First-principles data

We ran r2SCAN + spin-orbit coupling on p-type carriers in Pt4ZrHf2Sb4 in I-42m, No. 121 (remark: The undoped crystal's own electrons and holes change the coefficient by 10 μV/K or more up to 10¹⁸ per cm³ at 900 K, and the second set's often at heavier doping and lower temperature too. Those values hang on the gap, and on giving electrons and holes the same relaxation time. HSE06 gives these bands a gap of 1.33 eV) and found that its 900 K Seebeck coefficient when doped to 1e+18 carriers per cubic centimeter is 663 uV/K, its 900 K Seebeck coefficient when doped to 1e+19 carriers per cubic centimeter is 509 uV/K, its 900 K Seebeck coefficient when doped to 1e+20 carriers per cubic centimeter is 315 uV/K and its 900 K Seebeck coefficient when doped to 1e+21 carriers per cubic centimeter is 138 uV/K. When p-type carriers in SnPtCa2O6 in P21/c, No. 14 is calculated with r2SCAN + spin-orbit coupling, the 900 K Seebeck coefficient when doped to 1e+18 carriers per cubic centimeter is 736 uV/K, the 900 K Seebeck coefficient when doped to 1e+19 carriers per cubic centimeter is 542 uV/K, the 900 K Seebeck coefficient when doped to 1e+20 carriers per cubic centimeter is 345 uV/K and the 900 K Seebeck coefficient when doped to 1e+21 carriers per cubic centimeter is 157 uV/K. We ran r2SCAN + spin-orbit coupling on electrons in Ba3Sr2Si2N6 in C2/c and found that its 900 K Seebeck coefficient when doped to 1e+18 carriers per cubic centimeter is -559 uV/K, its 900 K Seebeck coefficient when doped to 1e+19 carriers per cubic centimeter is -362 uV/K, its 900 K Seebeck coefficient when doped to 1e+20 carriers per cubic centimeter is -177 uV/K and its 900 K Seebeck coefficient when doped to 1e+21 carriers per cubic centimeter is -66 uV/K. When holes in Y2ScIn3Se6 in C2/m is calculated with r2SCAN + spin-orbit coupling (remark: The undoped crystal's own electrons and holes change the coefficient by 10 μV/K or more up to 10¹⁸ per cm³ at 900 K, and the second set's often at heavier doping and lower temperature too. Those values hang on the gap, and on giving electrons and holes the same relaxation time. r2SCAN usually makes a gap too narrow. HSE06 gives these bands a gap of 0.95 eV), the 900 K Seebeck coefficient when doped to 1e+18 carriers per cubic centimeter is 277 uV/K, the 900 K Seebeck coefficient when doped to 1e+19 carriers per cubic centimeter is 263 uV/K and the 900 K Seebeck coefficient when doped to 1e+20 carriers per cubic centimeter is 111 uV/K. When p-type carriers in Ga2Ba3Ge4O14 in P321, No. 150 is calculated with r2SCAN + spin-orbit coupling (remark: The holes are so heavy that they may hop rather than move in bands, which the calculation assumes), the 900 K Seebeck coefficient when doped to 1e+18 carriers per cubic centimeter is 832 uV/K, the 900 K Seebeck coefficient when doped to 1e+19 carriers per cubic centimeter is 633 uV/K, the 900 K Seebeck coefficient when doped to 1e+20 carriers per cubic centimeter is 435 uV/K and the 900 K Seebeck coefficient when doped to 1e+21 carriers per cubic centimeter is 234 uV/K. When mobile electrons in Y3O3S in R-3, No. 148 is calculated with r2SCAN + spin-orbit coupling (remark: The undoped crystal's own electrons and holes change the coefficient by 10 μV/K or more up to 10¹⁸ per cm³ at 900 K, and the second set's often at heavier doping and lower temperature too. Those values hang on the gap, and on giving electrons and holes the same relaxation time. r2SCAN usually makes a gap too narrow. HSE06 gives these bands a gap of 1.39 eV), the 900 K Seebeck coefficient when doped to 1e+18 carriers per cubic centimeter is -485 uV/K, the 900 K Seebeck coefficient when doped to 1e+19 carriers per cubic centimeter is -443 uV/K, the 900 K Seebeck coefficient when doped to 1e+20 carriers per cubic centimeter is -258 uV/K and the 900 K Seebeck coefficient when doped to 1e+21 carriers per cubic centimeter is -100 uV/K. When holes in LiBiF4 in I41/a is calculated with r2SCAN + spin-orbit coupling, the 900 K Seebeck coefficient when doped to 1e+18 carriers per cubic centimeter is 789 uV/K, the 900 K Seebeck coefficient when doped to 1e+19 carriers per cubic centimeter is 590 uV/K, the 900 K Seebeck coefficient when doped to 1e+20 carriers per cubic centimeter is 392 uV/K and the 900 K Seebeck coefficient when doped to 1e+21 carriers per cubic centimeter is 194 uV/K. When p-type carriers in In2ZnAg2S5 in Cm, No. 8 is calculated with r2SCAN + spin-orbit coupling (remark: The undoped crystal's own electrons and holes change the coefficient by 10 μV/K or more up to 10¹⁸ per cm³ at 600 K and up to 10¹⁹ at 900 K, and the second set's often at heavier doping and lower temperature too. Those values, of which some even have their sign reversed, hang on the gap, and on giving electrons and holes the same relaxation time. r2SCAN usually makes a gap too narrow. HSE06 gives these bands a gap of 1.25 eV), the 900 K Seebeck coefficient when doped to 1e+18 carriers per cubic centimeter is -104 uV/K, the 900 K Seebeck coefficient when doped to 1e+19 carriers per cubic centimeter is 390 uV/K, the 900 K Seebeck coefficient when doped to 1e+20 carriers per cubic centimeter is 248 uV/K and the 900 K Seebeck coefficient when doped to 1e+21 carriers per cubic centimeter is 79 uV/K. When holes in BaLa2O4 in Pnma is calculated with HSE06 + spin-orbit coupling (remark: The holes are so heavy that they may hop rather than move in bands, which the calculation assumes), the 900 K Seebeck coefficient when doped to 1e+18 carriers per cubic centimeter is 833 uV/K, the 900 K Seebeck coefficient when doped to 1e+19 carriers per cubic centimeter is 634 uV/K, the 900 K Seebeck coefficient when doped to 1e+20 carriers per cubic centimeter is 436 uV/K and the 900 K Seebeck coefficient when doped to 1e+21 carriers per cubic centimeter is 241 uV/K. We ran r2SCAN + spin-orbit coupling on p-type carriers in barium yttrium tantalate (Ba2YTaO6) in I4/m, No. 87 and found that its 900 K Seebeck coefficient when doped to 1e+18 carriers per cubic centimeter is 871 uV/K, its 900 K Seebeck coefficient when doped to 1e+19 carriers per cubic centimeter is 672 uV/K, its 900 K Seebeck coefficient when doped to 1e+20 carriers per cubic centimeter is 474 uV/K and its 900 K Seebeck coefficient when doped to 1e+21 carriers per cubic centimeter is 276 uV/K. We ran r2SCAN + spin-orbit coupling on mobile electrons in Hg2MgS3 in Cmc21, No. 36 and found that its 900 K Seebeck coefficient when doped to 1e+18 carriers per cubic centimeter is -410 uV/K, its 900 K Seebeck coefficient when doped to 1e+19 carriers per cubic centimeter is -221 uV/K and its 900 K Seebeck coefficient when doped to 1e+20 carriers per cubic centimeter is -82 uV/K. We ran r2SCAN + spin-orbit coupling on mobile electrons in TeSe2 in R-3m, No. 166 (remark: The undoped crystal's own electrons and holes change the coefficient by 10 μV/K or more up to 10¹⁸ per cm³ at 300 K, up to 10¹⁹ at 600 K and up to 10¹⁹ at 900 K, and the second set's often at heavier doping and lower temperature too. Those values hang on the gap, and on giving electrons and holes the same relaxation time. r2SCAN usually makes a gap too narrow. HSE06 gives these bands a gap of 0.25 eV) and found that its 900 K Seebeck coefficient when doped to 1e+18 carriers per cubic centimeter is -6 uV/K, its 900 K Seebeck coefficient when doped to 1e+19 carriers per cubic centimeter is -42 uV/K and its 900 K Seebeck coefficient when doped to 1e+20 carriers per cubic centimeter is -140 uV/K. We ran r2SCAN + spin-orbit coupling on mobile electrons in InSr in Fdd2, No. 43 (remark: The undoped crystal's own electrons and holes change the coefficient by 10 μV/K or more up to 10²⁰ per cm³ at 300 K, up to 10²⁰ at 600 K and up to 10²¹ at 900 K, and the second set's often at heavier doping and lower temperature too. Those values hang on the overlap, and on giving electrons and holes the same relaxation time. r2SCAN can close a real gap. HSE06 gives these bands no gap) and found that its 900 K Seebeck coefficient when doped to 1e+18 carriers per cubic centimeter is -70 uV/K, its 900 K Seebeck coefficient when doped to 1e+19 carriers per cubic centimeter is -71 uV/K, its 900 K Seebeck coefficient when doped to 1e+20 carriers per cubic centimeter is -78 uV/K and its 900 K Seebeck coefficient when doped to 1e+21 carriers per cubic centimeter is -86 uV/K. When mobile electrons in Ti3Ba4O10 in I4/mmm, No. 139 is calculated with r2SCAN + spin-orbit coupling, the 900 K Seebeck coefficient when doped to 1e+18 carriers per cubic centimeter is -648 uV/K, the 900 K Seebeck coefficient when doped to 1e+19 carriers per cubic centimeter is -450 uV/K, the 900 K Seebeck coefficient when doped to 1e+20 carriers per cubic centimeter is -254 uV/K and the 900 K Seebeck coefficient when doped to 1e+21 carriers per cubic centimeter is -96 uV/K. When p-type carriers in CuBaSeF in P4/nmm, No. 129 is calculated with r2SCAN + spin-orbit coupling, the 900 K Seebeck coefficient when doped to 1e+18 carriers per cubic centimeter is 719 uV/K, the 900 K Seebeck coefficient when doped to 1e+19 carriers per cubic centimeter is 521 uV/K, the 900 K Seebeck coefficient when doped to 1e+20 carriers per cubic centimeter is 324 uV/K and the 900 K Seebeck coefficient when doped to 1e+21 carriers per cubic centimeter is 136 uV/K. We ran HSE06 + spin-orbit coupling on p-type carriers in sodium germanate (Na2GeO3) in Cmc21, No. 36 and found that its 900 K Seebeck coefficient when doped to 1e+18 carriers per cubic centimeter is 853 uV/K, its 900 K Seebeck coefficient when doped to 1e+19 carriers per cubic centimeter is 655 uV/K, its 900 K Seebeck coefficient when doped to 1e+20 carriers per cubic centimeter is 456 uV/K and its 900 K Seebeck coefficient when doped to 1e+21 carriers per cubic centimeter is 258 uV/K. We ran HSE06 + spin-orbit coupling on mobile electrons in AlCuTeSe in I212121, No. 24 and found that its 900 K Seebeck coefficient when doped to 1e+18 carriers per cubic centimeter is -436 uV/K, its 900 K Seebeck coefficient when doped to 1e+19 carriers per cubic centimeter is -245 uV/K and its 900 K Seebeck coefficient when doped to 1e+20 carriers per cubic centimeter is -105 uV/K. When p-type carriers in tricalcium aluminate (Ca3Al2O6) in I4/mmm, No. 139 is calculated with HSE06 + spin-orbit coupling, the 900 K Seebeck coefficient when doped to 1e+18 carriers per cubic centimeter is 666 uV/K, the 900 K Seebeck coefficient when doped to 1e+19 carriers per cubic centimeter is 468 uV/K, the 900 K Seebeck coefficient when doped to 1e+20 carriers per cubic centimeter is 273 uV/K and the 900 K Seebeck coefficient when doped to 1e+21 carriers per cubic centimeter is 111 uV/K. We ran HSE06 + spin-orbit coupling on p-type carriers in Ca4GeS5 in I4, No. 79 and found that its 900 K Seebeck coefficient when doped to 1e+18 carriers per cubic centimeter is 703 uV/K, its 900 K Seebeck coefficient when doped to 1e+19 carriers per cubic centimeter is 504 uV/K, its 900 K Seebeck coefficient when doped to 1e+20 carriers per cubic centimeter is 305 uV/K and its 900 K Seebeck coefficient when doped to 1e+21 carriers per cubic centimeter is 99 uV/K. When electrons in olivine-type CaYGaO4 in Pnma is calculated with r2SCAN + spin-orbit coupling, the 900 K Seebeck coefficient when doped to 1e+18 carriers per cubic centimeter is -537 uV/K, the 900 K Seebeck coefficient when doped to 1e+19 carriers per cubic centimeter is -341 uV/K and the 900 K Seebeck coefficient when doped to 1e+20 carriers per cubic centimeter is -159 uV/K. We ran HSE06 + spin-orbit coupling on mobile electrons in scandium thiophosphate (ScPS4) in P-1, No. 2 and found that its 900 K Seebeck coefficient when doped to 1e+18 carriers per cubic centimeter is -692 uV/K, its 900 K Seebeck coefficient when doped to 1e+19 carriers per cubic centimeter is -494 uV/K, its 900 K Seebeck coefficient when doped to 1e+20 carriers per cubic centimeter is -297 uV/K and its 900 K Seebeck coefficient when doped to 1e+21 carriers per cubic centimeter is -112 uV/K. We ran HSE06 + spin-orbit coupling on mobile electrons in W2SnO8 in P2/c, No. 13 and found that its 900 K Seebeck coefficient when doped to 1e+18 carriers per cubic centimeter is -644 uV/K, its 900 K Seebeck coefficient when doped to 1e+19 carriers per cubic centimeter is -447 uV/K, its 900 K Seebeck coefficient when doped to 1e+20 carriers per cubic centimeter is -256 uV/K and its 900 K Seebeck coefficient when doped to 1e+21 carriers per cubic centimeter is -100 uV/K. When mobile electrons in Sn2SeS3 in Cm, No. 8 is calculated with r2SCAN + spin-orbit coupling, the 900 K Seebeck coefficient when doped to 1e+18 carriers per cubic centimeter is -687 uV/K, the 900 K Seebeck coefficient when doped to 1e+19 carriers per cubic centimeter is -492 uV/K, the 900 K Seebeck coefficient when doped to 1e+20 carriers per cubic centimeter is -297 uV/K and the 900 K Seebeck coefficient when doped to 1e+21 carriers per cubic centimeter is -121 uV/K. We ran r2SCAN + spin-orbit coupling on holes in wurtzite AlAs in P63mc and found that its 900 K Seebeck coefficient when doped to 1e+18 carriers per cubic centimeter is 650 uV/K, its 900 K Seebeck coefficient when doped to 1e+19 carriers per cubic centimeter is 453 uV/K, its 900 K Seebeck coefficient when doped to 1e+20 carriers per cubic centimeter is 264 uV/K and its 900 K Seebeck coefficient when doped to 1e+21 carriers per cubic centimeter is 118 uV/K.